First-principles data

[HSE06 on r2SCAN geometries (VASP)] cubic Si (Fd3̄m, #227), Li interstitial at the (111) coherent twin boundary, in the q = +1 charge state (remark: not checked against measurements): E_seg at the most favorable fault site, negative for attraction to the fault = -0.118 eV
[HSE06 hybrid DFT] α-quartz SiO₂, Ge–H complex (Ge_{Si}–Hᵢ), total spin moment of 1 μB in the 0 charge state and 0 μB in the -1 charge state (remark: it has rearranged away from the named sites; one charge is never the lowest (negative U); such values missed their lab check): relaxation energy in charge state 0, from the equilibrium geometry of charge state -1 = 1.59 eV, SHR in charge state 0, from the geometry of charge state -1 = 46, effective phonon energy ħΩ in charge state 0, along the 0/-1 configuration coordinate = 29 meV, relaxation energy in charge state -1, from the equilibrium geometry of charge state 0 = 1.84 eV, SHR in charge state -1, from the geometry of charge state 0 = 51, effective phonon energy ħΩ in charge state -1, along the 0/-1 configuration coordinate = 31 meV
[RPBE on rescaled r2SCAN geometries] TiGe2 (Fddd), cleavage on the (001) plane, C54 structure, axes b < a < c, cut between atomic planes 2.19 Å apart, with Ti and Ge outermost on both sides, reconstructed in a cell of 5.04 × 8.63 Å (remark: not checked against measurements; the slab may have begun to change phase, so it may depend on the thickness): relaxed cleavage energy (sum over both faces, most stable structure found in r2SCAN) = 2.58 J/m^2
[HSE06 at r2SCAN's lattice] zinc-blende InP (F-43m), O on P's site next to P on In's site, charge +1, C3v symmetry, local vibrational mode: the 3rd highest of 7 found about its light atoms (remark: further local modes may be missing): harmonic mode frequency ω (64-site supercell, Brillouin zone sampled at one point) = 384 1/cm
[RPBE//rev-vdW-DF2] surface reaction SiHF₂_ads → SiHF_ads + F_ads on CoSi₂(110), Co/Si termination: energy barrier for the surface reaction from the adsorbed initial state = 0.73 eV
[HSE06 hybrid DFT] Mg on Ga's site with added H near the interface of Al2O3 on GaN(0001), distance from interface 1 6.2 Å, within GaN, (0001) Ga-face in contact with Al₂O₃ (remark: one site in one model): net spin moment, q = 0 = 0.00 μB
[HSE06 hybrid DFT] monoclinic HfO₂ (P2₁/c, #14), C–Ta complex (CO–TaHf), charge -2, spin 1/2, on the O site with 4 Hf at a mean 2.20 Å, about C1 symmetry, nucleus: Ta with 1 C at 2.03 Å and 6 O at 2.08 to 2.28 Å, part of the defect and with the most spin (remark: transition-metal guests' couplings missed their lab check; the orbital term is left out, and may be large; the isotropic part lacks core polarization; in a test radical the isotropic part was over 25% off the all-electron value): ¹⁸¹Ta anisotropic hyperfine parameter b (A∥ = a + 2b) = -60.2 MHz
[rev-vdW-DF2//r2SCAN+rVV10] (101̄4) facet of MnCl₂, reaction Mn(THF)* + 2 Cl* → Mn vacancy + MnCl2(THF)(g) at a top Mn atom (originally bonded to 5 Cl), simulation cell with a 1.58 nm² cross-section parallel to the surface (remark: not checked against measurements): energy required for desorption of the etch product = 2.32 eV